Calculated properties

B1 gallium mononitride, (001) face, 12.7 Å film by PBEsol+D3 → ionization energy 4.8 eV; vs measured: GaN (P63mc): ionisation energy = 7.5 eV (p-type; sum of electron affinity and band gap)
C$_5$PbSi$_4$ in I-4, no. 82, neutral point defect $\mathrm{V_{Si}}$, 30-atom cell by LDA → calculated widest gap near the Fermi level 0.762 eV
NbSSe in P63mc, sheet, 1 layer by PET-OMAD-S (machine-learned potential) (remark: doubtful: it includes the strain energy of another functional's geometry) → formation energy -1.0 eV/atom
beta-Sn3N4 in P63/m, neutral N vacancy (site 2 of 2), 28-atom cell by PBE → mean outward shift of the defect site's first shell of neighbours -0.097 Å, largest shift of a host atom 0.150 Å